- gas-phase oxidative addition Ru(cymene) + PH3 → RuH(cymene)(PH2), cymene: p-cymene: ωB97X-D3(BJ) q<sub>Hirshfeld</sub>(Ru) in the product 0.18 e
- gas-phase reaction of Ru(C<sub>6</sub>H<sub>6</sub>) with GeH<sub>4</sub> giving the oxidative-addition product RuH(C<sub>6</sub>H<sub>6</sub>)(GeH<sub>3</sub>): ωB97X-D3(BJ) q<sub>Hirshfeld</sub>(Ru) in the product 0.26 e